Calculated properties

Li3Dy in Fm-3m
functional: rMS-RPBEl
remark: doubtful: the run may have ended in a false, metastable or unconverged electronic or spin state
volume: 26.5 Å³ per atom

IrNi5 in P-62m, +0.75% biaxial strain in the (0001) plane
functional: PBEsol
volume: 11.2 Å³ per atom

HfPdCuIn in F-43m
functional: vdW-DF3-opt2
volume: 16.7 Å³ per atom

NpO2F2 in R-3m
functional: BEEF-vdW
volume: 16.8 Å³ per atom

CoRhAs2 in P-3m1
functional: HSE06
volume: 14.5 Å³ per atom

Pt3SSe5 in P31m
functional: LDA
remark: doubtful: it relaxed to a cell whose proportions differ from the given one's by over 8%
volume: 18.8 Å³ per atom

ordered Sn0.5Si6.5Pb in P-42m, -1.2% biaxial strain in the (001) plane
functional: PBEsol
volume: 22.5 Å³ per atom

C6F8O4 in P-1, +1.5% uniaxial strain along [100]
functional: r²SCAN+D3(BJ)
volume: 12.0 Å³ per atom

Zr6In2N in P4/mmm
functional: PET-OMat-S (machine-learned potential)
volume: 20.3 Å³ per atom

CdCu in P4/mmm
functional: mBEEF
volume: 15.9 Å³ per atom

ScBiS in P4/nmm
functional: PBEsol
volume: 22.9 Å³ per atom

Au2Cu in Cmcm, -1% biaxial strain in the (001) plane
functional: PBEsol
volume: 15.1 Å³ per atom